crystal & case & functional & remark & result \\
\hline
CHF3 adsorbed on bare monoclinic HfO2(001) & coverage 0.95 per nm², intact & r²SCAN+rVV10 & not checked against measurements; the surface is metastable, as it has a lower form; a bond of the surface opens & adsorption energy (negative if bound) -0.74 eV \\
adsorbed CH$_{3}$CH$_{2}$I on Mo(110) with preadsorbed CH$_{2}$CHCHCH$_{2}$ at 1.8 per nm² & 1.12 nm² cell & RPBE//rev-vdW-DF2 & the same calculation in rev-vdW-DF2 missed its lab check on clean surfaces; the layer has a lower arrangement that the search missed & adsorption energy (negative if bound) -0.31 eV; change in adsorption energy from the clean surface (positive if weaker) 0.25 eV \\
SiCl2F2 adsorbed on Ni/Si-terminated NiSi(010) (axes b < a < c) & - & optB88-vdW//rev-vdW-DF2 & the same calculation in rev-vdW-DF2 missed its lab check & adsorption energy (negative if bound) -0.41 eV; formation energy (against HF(g), SiH4(g), HCl(g) and H2(g)) -4.70 eV \\
SiF4 adsorbed on bare bixbyite Y2O3(111) & coverage 0.52 per nm², intact & HSE06-D3//r²SCAN+rVV10 & not checked against measurements; at best metastable, as a reacted form is lower in r2SCAN+rVV10 & adsorption energy (negative if bound) -2.49 eV \\
(CH3)3CNH2 adsorbed on Ru(0001) precovered with 1.9 chd per nm² & 1.59 nm² cell, chd: 1,3-cyclohexadiene & rev-vdW-DF2 & this method missed its lab check on clean surfaces & adsorption energy (negative if bound) -1.12 eV \\
Cu(hfac)(vtms) adsorbed on Al/Cu-terminated θ-CuAl2(101) & hfac: hexafluoroacetylacetonate, vtms: vinyltrimethylsilane, SiC5H12 & rev-vdW-DF2 & this method missed its lab check; some starts fell apart, so it may be short-lived & adsorption energy (negative if bound) -2.15 eV; formation energy (against Cu(s), CH4(g), SiH4(g), H2O(g), HF(g) and H2(g)) 10.77 eV \\
SiBr$_{3}$I on the Si-terminated (110) surface of Mo$_{5}$Si$_{3}$ & - & rev-vdW-DF2 & this method missed its lab check & adsorption energy (negative if bound) -0.79 eV; formation energy (against HBr(g), SiH4(g), HI(g) and H2(g)) -3.69 eV \\
PH$_{3}$ adsorbed at the bare (100) facet of NiO & coverage 0.73 per nm², intact & RPBE-D3//r²SCAN+rVV10 & not checked against measurements; no Hubbard U & adsorption energy (negative if bound) -0.83 eV \\